CdInAlS4 [I-4] was studied in r2SCAN+rVV10, where its calculated band gap equals 2.54 eV. When CdInAlS4 (hexagonal) is measured, the band gap is 3.2 eV.
KDyCdTe3 [Cmcm] was studied in hybrid DFT (HSE06) (remark: 4f levels left out), where its calculated band gap equals 2.13 eV.
Within G0W0 with spin-orbit coupling, Li2SnGeS4 [Cm] is found to have a calculated band gap of 3.18 eV.
Within hybrid DFT (HSE06), SrCu2SiSe4 [I222] is found to have a calculated band gap of 1.30 eV.
Within hybrid DFT (HSE06), wurtz-stannite Li2CdGeO4 is found to have a calculated band gap of 4.20 eV.
Within HSE06+D3, Cd2SeS [I-42d] is found to have a calculated band gap of 1.85 eV.
Within DD-RSH-CAM with spin-orbit coupling, YAlSe3 [Pm] is found to have a calculated band gap of 2.88 eV.
RbBS2 [R-3c] was studied in hybrid DFT (HSE06), where its calculated band gap equals 3.83 eV.
Within hybrid DFT (HSE06), silver tetracyanoborate [P-43m] is found to have a calculated band gap of 5.94 eV.
Within hybrid DFT (HSE06), SrZr4(AsO4)6 [R-3] is found to have a calculated band gap of 6.41 eV.
strontium orthogermanate [P21/c] was studied in DD-RSH-CAM with spin-orbit coupling, where its calculated band gap equals 7.42 eV.
Within DFT (r2SCAN), Sc2TcGe2 [P4/mbm] is found to have a calculated band gap of 0.00 eV.
Within hybrid DFT (HSE06), BaSrMgTeO6 [F-43m] is found to have a calculated band gap of 4.34 eV.
Within hybrid DFT (HSE06), Ce4ZrO10 [R-3m] is found to have a calculated band gap of 3.36 eV.
Within DD-RSH-CAM with spin-orbit coupling, SrCa(O2)2 [P4/mmm] is found to have a calculated band gap of 6.91 eV.
Within DFT (r2SCAN), Tl2SiSe3 [P-1] is found to have a calculated band gap of 1.90 eV. Experimentally, Tl2SiSe3 (phase not stated) has a band gap of 2.1 eV.
Within hybrid DFT (HSE06), Ag2HgSnTeS3 [Cm] is found to have a calculated band gap of 0.65 eV.
Within hybrid DFT (HSE06), K2Ca4Si8O21 [P-1] is found to have a calculated band gap of 6.39 eV.
Cu2In2TeS3 [C2] was studied in r2SCAN+rVV10, where its calculated band gap equals 0.34 eV.
Within DFT (r2SCAN), Sc4MgIn3 [I4/mmm] (spin-restricted) is found to have a calculated band gap of 0.00 eV.
UPt6Cu [P4/mmm] was studied in DFT (r2SCAN), where its calculated band gap equals 0.00 eV.
Ag2SiP2 [I-42d] was studied in hybrid DFT (HSE06), where its calculated band gap equals 0.70 eV.
Within r2SCAN+rVV10, Zn8Te7Se [F-43m] is found to have a calculated band gap of 1.34 eV.
RbLa2Ti2TaO10 [P4mm] was studied in an optimally tuned hybrid with spin-orbit coupling, where its calculated band gap equals 4.44 eV.
rubidium niobate [P4mm] was studied in hybrid DFT (HSE06), where its calculated band gap equals 3.06 eV.
Within hybrid DFT (HSE06), orthopyroxene LiInGe2O6 is found to have a calculated band gap of 4.55 eV.
Within DFT (r2SCAN), Mn2FeAl4 [C2/m] is found to have a calculated band gap of 0.00 eV.
Cd3AsI2Cl [Pm] was studied in hybrid DFT (HSE06), where its calculated band gap equals 1.72 eV.
BaBi2Ta2O9 [I4/mmm] was studied in hybrid DFT (HSE06), where its calculated band gap equals 3.53 eV.
Within hybrid DFT (HSE06), Cd4TeS3 [R3m] is found to have a calculated band gap of 0.67 eV.
Within hybrid DFT (HSE06), AgCuHgSiS4 [I-4] is found to have a calculated band gap of 1.46 eV.
Within G0W0 with spin-orbit coupling, WTe3O12 [P-1] is found to have a calculated band gap of 3.81 eV.